Within DD-PBE0 on HSE06 geometries, a pair made of cadmium replacing gallium and magnesium replacing gallium in GaN (gallium mononitride) (charge -1, spin 1/2, about Cs symmetry, nucleus: Ga with 4 N at 1.93 to 1.96 Å, 5.12 Å from the atom with the most spin, mean of 2 alike) is found to have a ⁶⁹Ga quadrupole coupling constant of 4.57 MHz and a N↑ − N↓ in the atom's Voronoi cell of 0.002 electrons.